DFT results

| crystal | space group | functional | result |
|---|---|---|---|
| Ba2CdRuO6 | C2/m | r²SCAN | DOS at EF 0.75 per eV per atom |
| La2RhSn4 | No. 38 | r²SCAN | theoretical band gap with SOC 0.00 eV |
| SnSO4 | No. 62 | r2SCAN+rVV10 | elastic modulus c11 48.6 GPa; elastic modulus c12 37.4 GPa; elastic modulus c13 3.3 GPa; elastic modulus c22 78.0 GPa; elastic modulus c23 17.4 GPa; elastic modulus c33 51.1 GPa |
| YCr2SiC | No. 63 | r²SCAN | average Bader charge of Y 1.82 e; average Bader charge of Cr 0.60 e; average Bader charge of Si -1.33 e; average Bader charge of C -1.69 e |